optB88-vdW predicts that a Si_Ga center in GaMg2Ba2 (P-1, triclinic) (substitution level 1/6) has a mean density of states in a window of roughly ±0.4 eV centred on E_F of 0.640 states/eV per atom.
r2SCAN meta-GGA gives NiGa5 (I4/mcm) (remark: doubtful) a mean density of states in a window of roughly ±0.4 eV centred on E_F of 0.232 states/eV per atom.
r2SCAN meta-GGA predicts that CoMn28 (I-43m, cubic) (remark: doubtful) has a mean density of states in a window of roughly ±0.4 eV centred on E_F of 0.816 states/eV per atom, a spin polarization ratio near the Fermi energy of 3.52 % and a maximum spin magnetic moment on a single atom of 3.883 μB.
r2SCAN meta-GGA gives AgPd2Ca2 (C2/m, monoclinic) a mean density of states in a window of roughly ±0.4 eV centred on E_F of 0.327 states/eV per atom.